Relaxed structures from a DFT study of W on Hf's site next to interstitial H in HfZrO4 (Pc); polar orthorhombic phase, Hf and Zr in alternate (001) planes

They can include metastable forms, forms that only their symmetry keeps from distorting, and reference structures, such as a clean host or a free molecule. Many lattices were held, and may come from another functional. Learned potentials proposed many of the starting structures, and made any amorphous part.

A supercell with the defect (1 H, 15 Hf, 64 O, 1 W and 16 Zr atoms, charge -1, net moment 2 μB), relaxed in r2SCAN:
97
Lattice="10.5309 0 -0.0159 -0.0154 5.0511 10.1562 5.2654 -10.1022 -0.008" pbc="T T T"
Hf 8.105 -6.225 0.026
Hf 5.462 -3.863 0.003
Hf 10.714 -3.904 0.01
Hf 2.807 -1.181 -0.003
O 6.678 -0.215 1.232
O 4.057 0.195 1.217
O 9.32 0.184 1.233
O 6.704 -5.249 1.274
O 11.991 -5.24 1.265
O 4.076 -4.868 1.251
O 9.363 -4.9 1.284
O 1.414 -0.197 1.262
O 11.211 -7.942 1.656
O 5.937 -7.935 1.809
O 13.873 -7.231 1.751
O 5.946 -2.901 1.845
O 11.215 -2.873 1.801
O 3.318 -2.167 1.799
O 8.581 -2.166 1.814
O 8.61 -7.224 1.859
Zr 5.103 -6.235 2.527
Zr 7.753 -3.885 2.54
Zr 13 -3.844 2.524
Zr 10.363 -1.173 2.519
Zr 2.47 1.167 2.535
Zr 7.708 1.179 2.455
Zr 10.452 -6.352 2.647
Zr 5.089 -1.155 2.552
O 3.73 0.069 3.7
O 6.474 -5.244 3.817
O 11.731 -5.131 3.812
O 3.836 -4.869 3.811
O 9.113 -4.91 3.826
O 1.154 -0.171 3.826
O 6.481 -0.121 3.812
O 9.076 0.229 3.8
O 12.254 -7.622 3.97
O 9.777 -2.177 4.341
O 7.148 -7.912 4.367
O 15.01 -7.252 4.367
O 7.178 -2.857 4.372
O 12.427 -2.817 4.356
O 4.547 -2.204 4.37
O 9.832 -7.305 4.484
Hf 8.074 -6.252 5.083
Hf 13.32 -6.193 5.052
Hf 5.441 -3.876 5.071
Hf 10.675 -3.848 5.064
Hf 2.817 -1.139 5.064
Hf 8.055 -1.149 5.056
Hf 10.685 1.176 5.066
W 5.797 1.287 5.285
H 7.456 1.453 5.646
O 6.669 -5.254 6.329
O 11.913 -5.26 6.318
O 9.289 -4.834 6.326
O 14.56 -4.841 6.304
O 11.961 -0.178 6.325
O 9.318 0.17 6.335
O 4.121 0.251 6.267
O 6.621 -0.337 6.391
O 5.92 -2.928 6.924
O 11.21 -2.893 6.883
O 8.577 -2.166 6.87
O 3.309 -2.134 6.901
O 0.661 2.158 6.904
O 3.271 2.932 6.948
O 8.553 2.943 6.934
O 5.854 2.108 7.17
Zr 10.328 -6.196 7.621
Zr 15.629 -6.231 7.597
Zr 7.715 -3.856 7.599
Zr 13.005 -3.865 7.586
Zr 5.077 -1.17 7.605
Zr 10.367 -1.186 7.61
Zr 2.485 1.189 7.605
Zr 7.73 1.175 7.632
O 11.768 -5.254 8.862
O 6.483 -5.241 8.89
O 9.108 -4.868 8.865
O 14.389 -4.857 8.867
O 6.498 -0.203 8.92
O 11.752 -0.199 8.886
O 3.852 0.192 8.878
O 9.13 0.185 8.9
O 12.442 -2.866 9.394
O 4.538 -2.188 9.442
O 9.786 -2.207 9.397
O 9.819 2.857 9.447
O 7.185 -2.871 9.47
O 1.91 2.171 9.453
O 7.205 2.163 9.504
O 4.544 2.888 9.492
Hf 5.434 -3.869 10.141
Hf 10.685 -3.898 10.09
Hf 13.33 -1.173 10.13
Hf 8.08 3.868 10.137

A supercell with the defect (1 H, 15 Hf, 64 O, 1 W and 16 Zr atoms, charge -1, net moment 2 μB), relaxed in HSE06:
97
Lattice="10.5309 0 -0.0159 -0.0154 5.0511 10.1562 5.2654 -10.1022 -0.008" pbc="T T T"
Hf 5.448 -8.912 -0.007
Hf 8.104 -6.229 0.036
Hf 13.346 -6.227 -0.019
Hf 5.463 -3.854 0.015
Hf 10.712 -3.899 0.018
Hf 2.808 -1.186 0.006
Hf 8.094 -1.187 -0.007
O 6.693 -0.2 1.242
O 4.07 0.182 1.223
O 9.331 0.176 1.242
O 6.72 -5.236 1.281
O 12.006 -5.223 1.265
O 4.091 -4.881 1.254
O 9.376 -4.914 1.29
O 1.425 -0.186 1.269
O 11.227 -7.926 1.657
O 13.881 -7.245 1.742
O 5.949 -7.917 1.794
O 8.621 -7.243 1.846
O 5.961 -2.886 1.834
O 11.227 -2.856 1.787
O 3.333 -2.188 1.783
O 8.595 -2.183 1.802
Zr 5.1 -6.235 2.535
Zr 12.994 -3.841 2.531
Zr 10.36 -1.173 2.527
Zr 2.463 1.167 2.544
Zr 7.709 1.183 2.471
Zr 7.752 -3.885 2.552
Zr 5.086 -1.159 2.562
Zr 10.445 -6.355 2.657
O 3.702 0.038 3.688
O 6.459 -5.232 3.817
O 11.717 -5.124 3.811
O 3.823 -4.877 3.811
O 9.099 -4.926 3.829
O 1.132 -0.155 3.828
O 6.468 -0.115 3.811
O 9.061 0.214 3.803
O 12.259 -7.622 3.986
O 15.008 -7.258 4.349
O 12.418 -2.807 4.337
O 9.768 -2.19 4.326
O 7.142 -7.903 4.352
O 7.172 -2.849 4.359
O 4.541 -2.217 4.358
O 9.829 -7.321 4.465
Hf 8.078 -6.263 5.095
Hf 13.326 -6.192 5.061
Hf 5.444 -3.871 5.083
Hf 10.676 -3.845 5.073
Hf 8.054 -1.156 5.066
Hf 2.815 -1.148 5.074
Hf 10.683 1.183 5.076
W 5.802 1.28 5.29
H 7.465 1.432 5.642
O 6.682 -5.245 6.336
O 11.929 -5.244 6.324
O 14.572 -4.85 6.312
O 9.303 -4.844 6.334
O 11.972 -0.164 6.33
O 4.135 0.24 6.267
O 9.325 0.161 6.341
O 6.625 -0.33 6.401
O 5.934 -2.914 6.914
O 11.223 -2.873 6.868
O 8.589 -2.181 6.858
O 3.323 -2.148 6.89
O 0.673 2.176 6.891
O 3.285 2.917 6.939
O 8.569 2.928 6.918
O 5.875 2.137 7.149
Zr 10.327 -6.195 7.633
Zr 15.624 -6.231 7.607
Zr 7.712 -3.853 7.609
Zr 13.001 -3.859 7.597
Zr 5.077 -1.166 7.611
Zr 10.362 -1.188 7.62
Zr 2.48 1.193 7.614
Zr 7.722 1.179 7.635
O 6.468 -5.228 8.893
O 11.75 -5.237 8.867
O 9.093 -4.876 8.871
O 14.372 -4.868 8.87
O 6.48 -0.185 8.922
O 11.735 -0.187 8.887
O 3.835 0.181 8.875
O 9.113 0.174 8.902
O 12.433 -2.852 9.379
O 4.529 -2.198 9.427
O 9.779 -2.216 9.385
O 1.902 2.183 9.435
O 9.811 2.849 9.433
O 7.177 -2.859 9.455
O 7.197 2.177 9.488
O 4.536 2.879 9.477
Hf 10.684 -3.891 10.105

A supercell with the defect (1 H, 15 Hf, 64 O, 1 W and 16 Zr atoms, charge -1, net moment 2 μB), relaxed in PBEsol:
97
Lattice="10.5309 0 -0.0159 -0.0154 5.0511 10.1562 5.2654 -10.1022 -0.008" pbc="T T T"
Hf 8.104 -6.226 0.027
Hf 5.463 -3.863 0.004
Hf 10.713 -3.905 0.009
O 6.673 -0.219 1.24
O 4.054 0.193 1.22
O 9.318 0.183 1.24
O 6.703 -5.248 1.283
O 11.988 -5.241 1.273
O 4.074 -4.871 1.258
O 9.364 -4.904 1.295
O 1.412 -0.199 1.269
O 11.212 -7.941 1.656
O 5.938 -7.931 1.805
O 13.873 -7.236 1.754
O 5.949 -2.898 1.842
O 11.218 -2.87 1.798
O 3.322 -2.175 1.792
O 8.586 -2.172 1.809
O 8.614 -7.229 1.856
Zr 5.099 -6.234 2.53
Zr 7.748 -3.885 2.541
Zr 12.998 -3.848 2.523
Zr 10.36 -1.173 2.519
Zr 2.465 1.165 2.532
Zr 7.701 1.174 2.453
Zr 10.447 -6.352 2.644
Zr 5.082 -1.154 2.55
O 3.719 0.061 3.694
O 6.473 -5.244 3.821
O 11.731 -5.138 3.817
O 3.834 -4.866 3.816
O 9.112 -4.915 3.83
O 1.148 -0.172 3.83
O 6.466 -0.113 3.821
O 9.071 0.232 3.801
O 12.255 -7.629 3.971
O 12.425 -2.819 4.346
O 9.773 -2.174 4.336
O 7.149 -7.914 4.358
O 15.011 -7.247 4.362
O 7.177 -2.853 4.362
O 4.544 -2.203 4.364
O 9.839 -7.318 4.482
Hf 8.076 -6.255 5.084
Hf 13.318 -6.194 5.057
Hf 5.443 -3.873 5.07
Hf 10.675 -3.846 5.062
Hf 2.814 -1.14 5.061
Hf 8.051 -1.138 5.057
Hf 10.685 1.179 5.065
W 5.817 1.3 5.294
H 7.501 1.433 5.625
O 6.671 -5.252 6.336
O 11.915 -5.252 6.328
O 9.289 -4.833 6.331
O 14.561 -4.84 6.314
O 11.962 -0.175 6.333
O 9.321 0.171 6.343
O 4.131 0.259 6.264
O 6.618 -0.323 6.401
O 5.926 -2.919 6.919
O 11.214 -2.887 6.879
O 8.579 -2.165 6.868
O 3.312 -2.134 6.898
O 0.669 2.165 6.899
O 3.28 2.927 6.944
O 8.558 2.939 6.929
O 5.868 2.112 7.165
Zr 10.327 -6.191 7.618
Zr 15.627 -6.227 7.594
Zr 7.713 -3.855 7.598
Zr 13.002 -3.865 7.587
Zr 5.07 -1.165 7.604
Zr 10.365 -1.186 7.61
Zr 2.482 1.188 7.605
Zr 7.731 1.173 7.635
O 11.768 -5.255 8.866
O 6.481 -5.242 8.892
O 9.107 -4.869 8.866
O 14.388 -4.857 8.87
O 6.496 -0.206 8.925
O 11.75 -0.201 8.89
O 3.849 0.191 8.88
O 9.13 0.183 8.906
O 12.442 -2.869 9.391
O 4.535 -2.188 9.436
O 9.786 -2.208 9.391
O 1.909 2.167 9.446
O 9.819 2.857 9.438
O 7.186 -2.876 9.465
O 7.204 2.161 9.498
O 4.543 2.887 9.481
Hf 5.434 -3.869 10.14
Hf 10.685 -3.9 10.088
Hf 13.331 -1.175 10.131
Hf 8.081 3.867 10.136
Hf 2.792 3.868 10.15

A supercell with the defect (1 H, 15 Hf, 64 O, 1 W and 16 Zr atoms, charge -1, net moment 2 μB), relaxed in RPBE:
97
Lattice="10.5309 0 -0.0159 -0.0154 5.0511 10.1562 5.2654 -10.1022 -0.008" pbc="T T T"
Hf 8.104 -6.226 0.017
Hf 5.459 -3.867 -0.005
Hf 10.715 -3.906 0
O 6.659 -0.232 1.23
O 4.04 0.209 1.213
O 9.305 0.194 1.228
O 6.685 -5.262 1.271
O 11.97 -5.256 1.268
O 4.055 -4.853 1.251
O 9.347 -4.889 1.283
O 1.4 -0.209 1.259
O 11.198 -7.95 1.66
O 5.927 -7.947 1.829
O 13.865 -7.224 1.766
O 11.204 -2.882 1.819
O 3.306 -2.152 1.821
O 8.569 -2.155 1.834
O 8.599 -7.211 1.879
O 5.933 -2.913 1.866
Zr 7.701 1.173 2.44
Zr 5.097 -6.233 2.518
Zr 7.748 -3.889 2.529
Zr 12.997 -3.848 2.516
Zr 10.36 -1.168 2.508
Zr 5.086 -1.15 2.541
Zr 2.473 1.161 2.525
Zr 10.447 -6.346 2.632
O 3.757 0.102 3.705
O 6.485 -5.262 3.809
O 11.74 -5.144 3.806
O 3.845 -4.855 3.806
O 9.123 -4.896 3.816
O 1.171 -0.189 3.817
O 6.485 -0.126 3.807
O 9.085 0.251 3.789
O 12.261 -7.637 3.964
O 15.027 -7.232 4.383
O 7.195 -2.875 4.382
O 12.447 -2.838 4.373
O 4.565 -2.182 4.382
O 9.795 -2.152 4.354
O 1.9 2.168 4.389
O 9.846 -7.295 4.495
Hf 13.314 -6.197 5.048
Hf 8.053 -1.14 5.045
Hf 8.074 -6.251 5.072
Hf 5.44 -3.877 5.059
Hf 10.675 -3.847 5.054
Hf 2.822 -1.132 5.051
Hf 10.687 1.174 5.056
W 5.804 1.295 5.287
H 7.476 1.448 5.641
O 6.653 -5.266 6.324
O 11.896 -5.272 6.317
O 9.273 -4.823 6.32
O 14.545 -4.83 6.302
O 11.948 -0.192 6.323
O 9.308 0.18 6.334
O 4.11 0.268 6.265
O 6.609 -0.343 6.385
O 5.907 -2.937 6.941
O 11.198 -2.906 6.902
O 8.565 -2.155 6.886
O 3.295 -2.121 6.918
O 11.182 2.145 6.908
O 3.261 2.94 6.965
O 8.539 2.949 6.953
O 5.844 2.09 7.189
Zr 10.326 -6.195 7.607
Zr 15.625 -6.227 7.584
Zr 7.711 -3.859 7.586
Zr 13.001 -3.869 7.573
Zr 5.07 -1.169 7.599
Zr 10.364 -1.184 7.599
Zr 2.483 1.182 7.593
Zr 7.729 1.165 7.627
O 6.493 -5.259 8.879
O 11.781 -5.274 8.852
O 9.117 -4.857 8.852
O 14.4 -4.842 8.857
O 6.509 -0.224 8.911
O 11.762 -0.215 8.877
O 3.862 0.207 8.873
O 9.142 0.197 8.892
O 12.461 -2.89 9.406
O 9.801 -2.19 9.406
O 7.204 -2.895 9.483
O 4.555 -2.167 9.457
O 1.93 2.146 9.469
O 7.223 2.138 9.521
O 4.564 2.909 9.507
O 9.837 2.876 9.459
Hf 5.435 -3.872 10.132
Hf 10.686 -3.902 10.074
Hf 13.328 -1.173 10.123
Hf 2.79 3.869 10.143
Hf 8.08 3.868 10.126
